Calculated properties

Ga diffusion along the Rh(111)/Al-terminated α-Al2O3(0001) coincidence interface, 3:1 lattice match, 30° rotation, strains of -2.2% and -2.2% in Al2O3 by RPBE (remark: the same calculation in r2SCAN missed its lab check; an idealized interface; the cell's two interfaces act on each other across the thin layer) -> diffusion activation energy along [-101], including any defect formation 1.69 eV, diffusion activation energy along [1-21], including any defect formation 1.69 eV, activation energy in the easiest direction minus the bulk value -1.44 eV, Qgb − Qv + E_seg (minimum over directions, E_seg < 0 for segregation) -1.73 eV
amorphous 10:1:1 indium-gallium-zinc oxide, O atom (bonded to 4 In; 3.64 Å from the defect) at interstitial H (charge -1; as a hydroxyl; nearest metals In at 2.4 Å, In at 2.7 Å, In at 2.8 Å, Ga at 2.9 Å and In at 3.4 Å) by DFT-r2SCAN (remark: such values missed their lab check; a learned potential made the glass; the structure isn't a minimum in HSE06; it may ionize in a larger cell; metals trap two of the electrons, and in HSE06 such forms are almost never as stable as charge +1; includes a lasting rearrangement of the glass) -> ¹⁷O quadrupole coupling constant (C_Q) -3.55 MHz, EFG asymmetry parameter η 0.76
amorphous oxide of Ga and Zn in the atomic ratio 5:1, O atom (of a hydroxyl; neighbours Ga at 1.92 Å (which has 5 O), Zn at 2.04 Å (5 O); H at 0.963 Å; 0.96 Å from the defect) at interstitial H (charge -1; as a hydroxyl; nearest metals Zn at 2.5 Å, Ga at 2.5 Å, Ga at 2.5 Å, Ga at 2.6 Å and Ga at 2.8 Å) by LAK on r²SCAN geometries (remark: such values missed their lab check; a learned potential made the glass; metals trap two of the electrons; includes a lasting rearrangement of the glass) -> ¹⁷O quadrupole coupling constant (C_Q) -7.59 MHz, EFG asymmetry parameter η 0.76
free-standing (001) slab of polar orthorhombic (Pca21) Hf0.5Zr0.5O2 with 8 cation layers, polar c axis, alternating Hf/Zr planes, 1 × (F⁻ added to the positive face, O → F on the negative face) per 26 Å² surface cell by one-shot HSE06 on r²SCAN+rVV10 orbitals and geometries (remark: not checked against measurements; rough, as the bare film leaves this phase) -> reaction energy per pair of surface charges added to the bare film, consuming HF and releasing H2O (negative = favorable) -0.887 eV
two-atom system of uncharged Re and Ir in free space, spin-polarized (unrestricted), lowest state found by scalar-relativistic MP2 (remark: less sure, as one determinant describes the pair poorly; unlike r2SCAN's) -> net number of unpaired electrons at 1.3 Å 4, net number of unpaired electrons at 2 Å 0.00
bare a-Al2O3, etch step CH3Cl(g) → CH3 (on 1 O) + Cl (on 1 Al), with the surface's O-Al and O-Al formed, and O-Al parted (CH3Cl breaking its C-Cl bond), 1.11 nm² slab model by rev-vdW-DF2//r²SCAN+rVV10 (remark: not checked against measurements; one patch of a glass that a learned potential made) -> barrier height ΔE‡ above the adsorbed pre-reaction complex 0.77 eV, transition-state energy minus the sum of the isolated reactant energies 0.01 eV, Ea (reverse) 1.55 eV
formation of RhHClF(CO) from RhCl(CO) and HF by gas-phase oxidative addition by transition-state theory with Eckart tunneling on r²SCAN-D4//ωB97X-D3(BJ) (remark: the same calculation in ωB97M-V missed its lab check on rates; needs a change of spin, so may be far slower; another path, which needs no crossing of spins, may set the rate; may be far slower at low pressure) -> log10 of the HPL rate coefficient (cm³ molecule⁻¹ s⁻¹) on the singlet PES at 100 °C -13.2, log10 of the HPL rate coefficient (cm³ molecule⁻¹ s⁻¹) on the singlet PES at 200 °C -13.0, log10 of the HPL rate coefficient (cm³ molecule⁻¹ s⁻¹) on the singlet PES at 300 °C -12.9, log10 of the HPL rate coefficient (cm³ molecule⁻¹ s⁻¹) on the singlet PES at 400 °C -12.7
amorphous InGaZnO4 with 6.9 OH per nm², C atom (in C4H13HfN2O; bonded to 3 H and N; one of 4 alike) of the adsorbed product of the step O-Hf(NMe2)3* + H2O → O-Hf(NMe2)2(OH)* + HNMe2 (earlier: Hf(NMe2)4 binds at O-H and loses NMe2 as HNMe2), coverage 0.86 per nm² by HSE06 ΔSCF on r²SCAN+rVV10 geometries (remark: not checked against measurements; one small patch, and a learned potential made the glass; the surface is metastable, as it has a lower form; the product may have lower forms) -> core-level C 1s binding-energy shift relative to C bonded to 3 H and N in gaseous Hf(NMe2)4, a mean over 8 such atoms -0.30 eV
AlH(CH3)* on Al/Ir-terminated IrAl(110) precovered with 9.8 F*/nm², lateral cell area: 1.02 nm² by r²SCAN+rVV10//rev-vdW-DF2 (remark: the same calculation in rev-vdW-DF2 missed its lab check on clean surfaces; the surface itself rearranges; the layer rearranges into a higher form than its reference, and a lower one may exist; a bond is so stretched that an adsorbate may be little more than its pieces; the layer has a lower arrangement that the search missed; the search may have missed a lower arrangement of the layer; may include a further rebuilding of the surface) -> E_ads − E_ads(clean surface), positive if weaker -1.46 eV
aqueous-phase hydrolysis of the Sn-O linkage by water in the Sn(OH)3-OSn(OH)3 cluster representing SnO2, hydrolysis in pure water, 6 additional explicit water molecules by PBE0-D3(BJ)/SMD//B3LYP-D4 (remark: this method missed its lab check; a structure keeps a stray imaginary mode; the metal has fewer neighbors than in many solids, so may react far more easily than its film; the metal may hold too few waters; ωB97M-V's barriers on metals are below measured ones; forms with a further bridge, which can be much lower, were left out) -> Gibbs free energy barrier at 25 °C (largest rise from the reactants or any preceding minimum) 51.3 kJ mol⁻¹, lg(k/s⁻¹) per bond from Eyring theory in pure H2O at 25 °C 3.8
SiHCl3 adsorbed on the Si-terminated Mo3Si(110) surface pre-covered by 14.8 F nm⁻², lateral cell area: 1.35 nm² by optB88-vdW//rev-vdW-DF2 (remark: the same calculation in rev-vdW-DF2 missed its lab check on clean surfaces; the surface itself rearranges; the layer rearranges into a lower form than its reference; may include a further rebuilding of the surface; it binds differently on the clean surface) -> E_ads − E_ads(clean surface), positive if weaker 0.10 eV
C vacancy with added 2 H near the interface of nitrided SiO2 on the polar faces of 4H-SiC, Si-face 4H-SiC(0001)/nitrided SiO2 interface 1, 3.8 Å on the 4H-SiC side by TASK (remark: one site in one model; the same calculation in HSE06 missed its lab check) -> (+2/+1) charge transition level above the VBM of 4H-SiC 1.24 eV, (+1/0) charge transition level above the VBM of 4H-SiC 1.33 eV, (0/-2) charge transition level above the VBM of 4H-SiC 2.73 eV
TiO2 (anatase, 16 f.u.) with Sc on 1 of the Ti sites and Cl on 1 of the O sites, most favorable arrangement found, cell and ions relaxed, space group Pm, axes referred to ideal anatase, a ≤ b by PBEsol on r²SCAN+rVV10 geometries (remark: not checked against measurements) -> average Born effective charge of Ti along the a axis 6.31 e, mean Born effective charge Z*bb of Ti 6.15 e, average Born effective charge of Ti along the c axis 5.63 e, average Born effective charge of Sc along the a axis 4.87 e, mean Born effective charge Z*bb of Sc 4.01 e, average Born effective charge of Sc along the c axis 4.24 e
cubic diamond (C), Al-vacancy complex, total spin moment of 0 μB in the +1 charge state and 1 μB in the 0 charge state by DFT-HSE06 -> ΔQ (+1/0) 0.46 amu^½ Å, max. atomic displacement, +1/0 0.06 angstrom
(001) face of monoclinic HfO2, reconstructed while bare and then modified by replacing O with 2 F at 11.4 per nm², recoil ejection of HfF from the surface, outward normal kick, whole HfF moiety with shared ligands, anchored by 3 Hf-O, 3 Hf-F and 1 F-Hf bonds, Hf 1.41 Å below the highest atom, 1.06 nm² cell, 0 K by DFT-r2SCAN (remark: not checked against measurements) -> neutral HfF removal energy at frozen geometry 22.86 eV
gas-phase abstraction Ta((CH3)3CN)(N(CH3)2)3 + OH → Ta((CH3)3CN)(CH3NCH2)(N(CH3)2)2 + H2O by ωB97M-V//ωB97X-D3(BJ) (remark: this method missed its lab check on transition metals' reaction enthalpies) -> enthalpy change of the reaction at 298 K -116.6 kJ mol⁻¹, Gibbs free energy change for the reaction at 100 °C and 1 bar -126.1 kJ mol⁻¹, Gibbs free energy change for the reaction at 200 °C and 1 bar -128.7 kJ mol⁻¹, Gibbs free energy change for the reaction at 300 °C and 1 bar -131.4 kJ mol⁻¹, Gibbs free energy change for the reaction at 400 °C and 1 bar -134.1 kJ mol⁻¹
RuCl2(CO)3 adsorbed on Al-precovered Ru(0001) with 13.2 Al atoms per nm², lateral cell area: 1.59 nm² by rev-vdW-DF2 (remark: this method missed its lab check on clean surfaces; an adsorbed state may be short-lived; it may split as it lands; the search may have missed a lower arrangement of the layer; the clean surface's cell may differ in width) -> E_ads − E_ads(clean surface), positive if weaker 1.06 eV
GaN(10-10) passivated by one OH on each outermost Ga and one H on each outermost N, with 4.1 HCl per nm² adsorbed, removal of one surface atom as GaCl3(g), A = 0.99 nm² per surface cell by RPBE//r²SCAN+rVV10 (remark: not checked against measurements; a rebuilt layer, which a real surface needn't reach; an upper bound) -> energy of removal at the most favourable site found, using surface ligands where any are needed 0.84 eV
an SnS-type monolayer of PbGeSSe (Ge and S above, Pb and Se below), in a form with no polar shift, on its own relaxed lattice by r²SCAN+rVV10 (remark: not checked against measurements) -> energy referenced to the polar state 280.48 meV per 4-atom cell
substitutional carbon (C_O) near the interface in an amorphous SiO2-on-InGaZnO4 stack, both layers amorphous, d_int = 1.7 Å (in a-InGaZnO4, from interface #1) by DFT-HSE06 (remark: one site in one model; a metastable level; includes a wider rearrangement of the stack; an unsure charge correction; this method missed its lab check) -> (+5/+4) charge transition level above the a-InGaZnO4 VBM 1.15 eV
A-La2O3, substitutional Si impurity at the La site, net magnetization 1 μB (q = 0), 0 μB (q = -1), metastable geometry for q = 0 by DFT-HSE06 (remark: one charge is never the lowest (negative U); such energies were too low in their lab check) -> vertical emission energy for radiative capture of an electron by the defect in charge state 0 0.32 eV, E_abs for electron photoemission to the conduction band from q = -1 (vertical) 3.02 eV
amorphous 2:1:3 indium-gallium-zinc oxide, H atom (of a hydroxyl; nearest O at 0.966 and 2.37 Å; its O has Zn at 1.94 Å (which has 5 O), Zn at 1.97 Å (5 O)) at interstitial H (charge -1; as a hydroxyl; nearest metals Zn at 2.3 Å, Zn at 2.4 Å, Ga at 2.7 Å, Zn at 2.9 Å and Ga at 3.0 Å) by DFT-r2SCAN (remark: such values missed their lab check, which had only other elements; a learned potential made the glass; it may ionize in a larger cell; metals trap two of the electrons, and in HSE06 such forms are almost never as stable as charge +1) -> ²H QCC (C_Q) 0.305 MHz, EFG asymmetry parameter η 0.04
amorphous 3:1:1 indium-gallium-zinc oxide, In atom (bonded to 5 O; 2.90 Å from the defect) at interstitial H (charge -1; as a hydroxyl; nearest metals Zn at 2.6 Å, In at 2.9 Å, In at 2.9 Å, Ga at 3.0 Å and In at 3.1 Å) by LAK on r²SCAN geometries (remark: such values missed their lab check, which had only other elements; a learned potential made the glass; it may ionize in a larger cell; metals trap two of the electrons, and in HSE06 such forms are almost never as stable as charge +1) -> indium-115 quadrupolar coupling C_Q 233 MHz
a-Al2O3/SnO(001) heterostructure, Al atom (bonded to 4 O at 1.87 to 1.94 Å and 1 Sn at 2.66 Å; 1.3 Å from the defect's centre; 0.6 Å into the amorphous Al2O3 from the interface) at a regular Sn-Al bond with added H (charge +1; 0.3 Å into the SnO from the interface) in a stack by PBEsol ΔSCF on HSE06+D3(BJ) geometries (remark: atoms' shifts narrowly missed their lab check; one small model of the interface; the passivant doesn't stay bonded at the defect; the named bond stays whole, and another breaks; the frozen core made Al's shifts 12% off in test molecules) -> Al 2p CLS vs. mean BE inside defect-free a-Al2O3 0.52 eV, initial-state term of the Al 2p XPS chemical shift, measured from the mean peak position within the amorphous Al2O3 layer of the model without the defect 1.46 eV, ΔBE(Al 2p), final-state component, w.r.t. avg. BE inside defect-free a-Al2O3 -0.94 eV